DFT results

crystal; case; method; remark; result
non-crystalline Ta₂O₅; one Ar atom; r2SCAN+rVV10; "not checked against measurements; a learned potential made the glass"; "solution energy E_sol at the lowest-energy site (gas-phase reference, negative = bound, median over 5 simulation cells) 0.17 eV; zero-point-corrected solution energy at the lowest-energy site (gas-phase reference, negative when bound, median over 5 cells) 0.19 eV"
non-crystalline SiO₂; one Kr atom; rev-vdW-DF2 on r2SCAN+rVV10 geometries; "not checked against measurements; a learned potential made the glass"; solution energy E_sol at the lowest-energy site (gas-phase reference, negative = bound, median over 5 simulation cells) -0.27 eV
amorphous hydrogenated silicon carbonitride (a-SiCN:H) containing 21 at.% hydrogen (Si₄₆N₃₂C₂₆H₂₈ model); one H2O molecule; r2SCAN+rVV10; "not checked against measurements; the glass is a bond-switching model; for the intact gas, which may also react with the glass"; "solution energy E_sol at the lowest-energy site (gas-phase reference, negative = bound, median over 5 simulation cells) -0.76 eV; zero-point-corrected solution energy at the lowest-energy site (gas-phase reference, negative when bound, median over 5 cells) -0.68 eV"
non-crystalline Si₄O₅N₂; one NO molecule; rev-vdW-DF2 on r2SCAN+rVV10 geometries; "not checked against measurements; a learned potential made the glass; the search can miss sites where the gas takes an electron or reacts; in some cells a structure isn't fully relaxed"; solution energy E_sol at the lowest-energy site (gas-phase reference, negative = bound, median over 5 simulation cells) -0.24 eV
amorphous SiOₓ with x = 1.5 (modelled as Si44O66); one H2 molecule; rev-vdW-DF2 on r2SCAN+rVV10 geometries; "not checked against measurements; the glass is a bond-switching model"; solution energy E_sol at the lowest-energy site (gas-phase reference, negative = bound, median over 5 simulation cells) -0.14 eV
amorphous Si₄₀O₄₀N₁₈C₁₀H₁₄ cell representing SiOCN with 11 at.% H; one He atom; rev-vdW-DF2 on r2SCAN+rVV10 geometries; "not checked against measurements; the glass is a bond-switching model"; solution energy E_sol at the lowest-energy site (gas-phase reference, negative = bound, median over 5 simulation cells) -0.06 eV
non-crystalline HfSiO₄; one H2O molecule; rev-vdW-DF2 on r2SCAN+rVV10 geometries; "not checked against measurements; a learned potential made the glass; for the intact gas, which may also react with the glass"; solution energy E_sol at the lowest-energy site (gas-phase reference, negative = bound, median over 5 simulation cells) -1.25 eV
amorphous silicon oxycarbide with 9% C and no H (modelled as Si42C10O64); one NH3 molecule; r2SCAN on r2SCAN+rVV10 geometries; "not checked against measurements; the glass is a bond-switching model; for the intact gas, which may also react with the glass"; solution energy E_sol at the lowest-energy site (gas-phase reference, negative = bound, median over 5 simulation cells) -0.86 eV
OSG (SiCOH) with two methyl groups per three Si atoms (modeled as Si₂₇C₁₈O₄₅H₅₄); one Ar atom; r2SCAN+rVV10; "not checked against measurements; the glass is a bond-switching model"; "solution energy E_sol at the lowest-energy site (gas-phase reference, negative = bound, median over 5 simulation cells) -0.22 eV; zero-point-corrected solution energy at the lowest-energy site (gas-phase reference, negative when bound, median over 5 cells) -0.21 eV"
hydrogenated amorphous silicon, with 10% H (modelled as H12Si108); one HF molecule; PBE0-D3(BJ) on r2SCAN+rVV10 geometries; "not checked against measurements; a learned potential made the glass; for the intact gas, which may also react with the glass"; solution energy E_sol at the lowest-energy site (gas-phase reference, negative = bound, median over 5 simulation cells) -0.29 eV
hydrogenated amorphous carbon (a-C:H, 36 at.% H, C₉₆H₅₄ cell); one CO2 molecule; r2SCAN+rVV10; "not checked against measurements; the glass is a bond-switching model; for the intact gas, which may also react with the glass"; "solution energy E_sol at the lowest-energy site (gas-phase reference, negative = bound, median over 5 simulation cells) -0.45 eV; zero-point-corrected solution energy at the lowest-energy site (gas-phase reference, negative when bound, median over 5 cells) -0.43 eV"
a-SiC:H (42 at.% H, Si₄₀C₄₄H₆₀); one Ar atom; rev-vdW-DF2 on r2SCAN+rVV10 geometries; "not checked against measurements; the glass is a bond-switching model"; solution energy E_sol at the lowest-energy site (gas-phase reference, negative = bound, median over 5 simulation cells) 0.08 eV